First-principles data

Al3PAs2 (C2) by DFT-r2SCAN → ΔHf -0.67 eV per atom